## HfMoSi in Pnma
r²SCAN results
formation energy per atom: -0.7 eV per atom

## BaAu5 in P6/mmm
r²SCAN results
formation energy per atom: -0.5 eV per atom

## ordered Hg2AsBr0.5Cl0.5 in Pmma
r2SCAN+D4 results
formation energy per atom: -0.3 eV per atom

## Ca3PtN in Cmcm
r2SCAN+rVV10 results
formation energy per atom: -0.9 eV per atom

## NbO2F in P-6m2
r²SCAN results
formation energy per atom: -3.0 eV per atom

## RbKSn2O3 in R-3m
HSE06 results
formation energy per atom: -1.4 eV per atom

## GaSeCl in P63mc
HSE06+D3 results
formation energy per atom: -1.0 eV per atom

## KNa2AgBr4 in P4/mmm
r2SCAN+rVV10 results
formation energy per atom: -1.4 eV per atom

## NiAl3Ge in R-3m
r²SCAN results
formation energy per atom: 0.0 eV per atom

## Sc3Ru in I-42m
r²SCAN results
formation energy per atom: -0.3 eV per atom

## AgGaCl5 in I-4
r2SCAN+rVV10 results
formation energy per atom: -1.0 eV per atom

## CaCl2 in Fm-3m
r2SCAN+rVV10 results
formation energy per atom: -2.8 eV per atom
measured: CaCl2 (Pnnm): formation enthalpy = -190.6 kcal/mol (291 K)

## ZnBe2F6 in C2
r²SCAN results
formation energy per atom: -3.1 eV per atom

## PbNbS2 in P-6m2
PBEsol results
formation energy per atom: -1.0 eV per atom

## LuPd2Pt in P4/mmm
r²SCAN results
formation energy per atom: -1.0 eV per atom

## RbKP3 in Fmmm
r²SCAN results
formation energy per atom: -0.6 eV per atom

## KMg2In4 in P4/mmm
r²SCAN results
formation energy per atom: -0.1 eV per atom

## PbHg2S2Br2 in I212121
r2SCAN+rVV10 results
formation energy per atom: -0.5 eV per atom

## Rb2Cu2GeS4 in C222
rev-vdW-DF2 results
formation energy per atom: -0.7 eV per atom

## KSbI4 in C2/m
HSE06+D3 results
formation energy per atom: -0.7 eV per atom

## Li2HPO4 in Pmn21
r²SCAN results
formation energy per atom: -2.2 eV per atom

## ZrTe5 in Cmcm
r2SCAN+rVV10 results
formation energy per atom: -0.6 eV per atom

## LaTc2Si2B in P4/mmm
r²SCAN results
formation energy per atom: -0.7 eV per atom

## RbAu3S2 in P-3m1
r2SCAN+rVV10 results
formation energy per atom: -0.5 eV per atom